Computed values

Crystal  Space group  Case  Functional  Remark  Result
a-Ta2O5 with OH coverage of 4.7 nm⁻²  -  Ti atom (in C6H15O3Ti; bonded to 3 O, and to 3 O of the surface) of the adsorbed product of the step O-Ti(OiPr)3* + H2O → O-Ti(OH)(OiPr)2* + iPrOH (earlier: Ti(OiPr)4 binds at O-H and loses OiPr as iPrOH), surface coverage 0.79 nm⁻²  r²SCAN on r²SCAN+rVV10 geometries  one small patch, and a learned potential made the glass; the surface is metastable, as it has a lower form; the product may have lower forms  Bader charge of Ti (ground state) 2.29 e; Bader charge of Ti (with the core hole, counting its charge) 2.08 e; adsorbate's gain of Bader electrons with the core hole (which overstates the charge transfer) 0.37
IrSi  Pnma, No. 62  titanium diffusion via vacancies, at an Ir lattice site with a paired Ir vacancy, cell axes ordered b < a < c  r²SCAN  -  Bader charge of Ti (at the transition state) 1.49 e; magnetic moment of Ti (at the transition state) 0 μB; relaxation volume (at the transition state) 0.2 Å³; shortest Ti-Si distance (at the transition state) 2.49 Å; shortest Ti-Ir distance (at the transition state) 2.67 Å
hydroxylated anatase TiO2(001) surface (4.7 terminal OH/nm²)  -  surface Ti atom (bonded to 6 O; 1.5 Å below the adsorbate-free surface's top heavy atom) beside reacted SiH2I2 (split into H2ISi (on O) and I (on Ti)), surface coverage 0.78 nm⁻²  r²SCAN on r²SCAN+rVV10 geometries  the real surface's full reconstruction is left out; other products may be lower; less sure, as electrons probably drifted into a level that the hole pulls down  Bader charge of Ti (with the core hole, counting its charge) 2.09 e
AuAl2  Fm-3m, No. 225  substitutional titanium impurity at the gold site  r²SCAN  -  Bader charge of Ti 0.42 e; magnetic moment of Ti 0 μB; relaxation volume 4.4 Å³; shortest Ti-Al distance 2.59 Å
Mo3Al  Pm-3n, No. 223  titanium diffusion via vacancies, replacing molybdenum, with a molybdenum-site vacancy as its partner  r²SCAN  -  Bader charge of Ti (at the transition state) 1.06 e; magnetic moment of Ti (at the transition state) 0 μB; relaxation volume (at the transition state) -0.1 Å³; shortest Ti-Mo distance (at the transition state) 2.47 Å; shortest Ti-Al distance (at the transition state) 2.69 Å
TiN(111) covered by 2/3 ML O + 1/3 ML OH, both on the N sites that continue the bulk lattice  -  Ti atom (in Cl3Ti; bonded to 3 Cl, and to 3 O of the surface) of the adsorbed product of the step O-H* + TiCl4 → O-TiCl3* + HCl, surface coverage 1.08 nm⁻²  r²SCAN on r²SCAN+rVV10 geometries  an idealized termination; the product may have lower forms  Bader charge of Ti (ground state) 2.11 e; Bader charge of Ti (with the core hole, counting its charge) 1.73 e; adsorbate's gain of Bader electrons with the core hole (which overstates the charge transfer) 1.23
Nb4N3  I4/mmm, No. 139  titanium diffusion via vacancies, replacing niobium, with a niobium-site vacancy as its partner  r²SCAN  -  Bader charge of Ti (at the transition state) 1.49 e; magnetic moment of Ti (at the transition state) 0 μB; relaxation volume (at the transition state) 1.6 Å³; shortest Ti-N distance (at the transition state) 1.89 Å
monoclinic-phase HfO2(001) capacitor with Ti3AlC(001) electrodes  -  Ti atom (bonded to 1 H at 2.03 Å, 2 C at 2.10 to 2.11 Å and 2 Al at 2.80 to 2.96 Å; bonded to the added H; 4.1 Å into the electrode from the electrode's other outer plane) at interstitial H (4.1 Å into the electrode from the electrode's outer plane) in a stack  r²SCAN  one small model of the interface; the stack's own moments are left out  Bader charge of Ti (ground state) 1.24 e
bare C54-TiSi2(001)  -  surface Ti atom (bonded to 8 Si, and to N of the adsorbate; 0.1 Å above the adsorbate-free surface's top heavy atom) beside intact adsorbed MeNH2, coverage 0.64 per nm²  r²SCAN on r²SCAN+rVV10 geometries  the thin slab distorts; the surface is metastable, as it has a lower form  Bader charge of Ti (ground state) 1.33 e; Bader charge of Ti (with the core hole, counting its charge) 0.93 e
clean Ti(0001)  -  surface Ti atom (bonded to 9 Ti, and to C of the adsorbate; level with the adsorbate-free surface's top heavy atom) beside reacted SiMe3(NMe2) (split into C5H14NSi (on Ti) and H (on Ti)), surface coverage 0.84 nm⁻²  r²SCAN on r²SCAN+rVV10 geometries  other products may be lower  Bader charge of Ti (ground state) 0.12 e; Bader charge of Ti (with the core hole, counting its charge) -0.56 e
V2N  P-31m  Ti on V's site  r²SCAN  -  Bader charge of Ti 1.30 e; magnetic moment of Ti 0 μB; relaxation volume 2.3 Å³; shortest Ti-N distance 2.02 Å
TiN(001)–amorphous Al2O3–TiN(001) junction with O added at an areal density of 5.2 nm⁻²  -  Ti atom (bonded to 5 N at 1.94 to 2.14 Å and 1 O at 2.17 Å; bonded to the added O; 2.2 Å into the electrode from the electrode's other outer plane) at O on N's site (4.3 Å into the electrode from the electrode's outer plane) in a stack  r²SCAN  one small model of the interface; the stack has a lower, rebuilt form  Bader charge of Ti (ground state) 1.92 e